HSE06+SOC run on In0.125Ga0.875As0.1875Sb0.8125/aluminum antimonide heterojunction on GaSb(001) finished: conduction band offset Ec(AlSb) − Ec(In0.125Ga0.875As0.1875Sb0.8125) = 0.733 eV, valence band offset Ev(In0.125Ga0.875As0.1875Sb0.8125) − Ev(AlSb) = 0.368 eV, calculated energy gap of In0.125Ga0.875As0.1875Sb0.8125 = 0.355 eV, calculated energy gap of AlSb = 1.46 eV